DFT results

RPBE on r2SCAN geometries predicts that dissolved Ag in HfC (space group Fm-3m) (rich limits set by the pure elements or spontaneous vacancies, ignoring other compounds) (remark: the same calculation in r2SCAN missed its lab check) has an equilibrium Ea for C-vacancy-assisted diffusion from the ground-state site, Hf-rich of 3.41 eV and an activation energy for C-vacancy-mediated diffusion at equilibrium under C-rich conditions, referenced to the most stable site of 4.53 eV.

RPBE on r2SCAN geometries predicts that solute Cd atoms in tantalum carbide (space group Fm-3m) (rich limits from the elemental reference phases or the onset of spontaneous vacancy formation, neglecting secondary compound phases) (remark: the same calculation in r2SCAN missed its lab check) has an equilibrium Ea for C-vacancy-assisted diffusion from the ground-state site, Ta-rich of 5.50 eV and an activation energy for C-vacancy-mediated diffusion at equilibrium under C-rich conditions, referenced to the most stable site of 6.75 eV.

PBEsol on r2SCAN geometries predicts that solute Pd atoms in tungsten carbide (space group P-6m2) (rich limits from the elemental reference phases or the onset of spontaneous vacancy formation, neglecting secondary compound phases) (remark: the same calculation in r2SCAN missed its lab check; this route is in doubt) has an equilibrium Ea for C-vacancy-assisted diffusion from the ground-state site, W-rich of 8.85 eV and an activation energy for C-vacancy-mediated diffusion at equilibrium under C-rich conditions, referenced to the most stable site of 10.32 eV.